Calculated properties

gaseous MoO2Cl2(AsH3)⁺, doublet, cation of: (arsine)dichlorodioxomolybdenum
functional: ωB97X-D3(BJ)
Hirshfeld charge on the Mo atom: 0.93 e
least positive Hirshfeld charge on one O atom: -0.31 e
most positive Hirshfeld charge on one O atom: -0.25 e
Hirshfeld charge on each Cl atom: -0.04 e
Hirshfeld charge on the arsine ligand: 0.71 e
Hirshfeld spin population on the Mo atom: 0.03

gaseous Mo(C2Me2)(CO)4⁻, doublet, anion of: (2-butyne)tetracarbonylmolybdenum
functional: ωB97X-D3(BJ)
Hirshfeld charge on the Mo atom: 0.25 e
Hirshfeld charge on the 2-butyne ligand: -0.35 e
least positive Hirshfeld charge on one carbonyl ligand: -0.29 e
most positive Hirshfeld charge on one carbonyl ligand: -0.16 e
Hirshfeld spin population on the Mo atom: 0.33
Hirshfeld spin population on the 2-butyne ligand: 0.14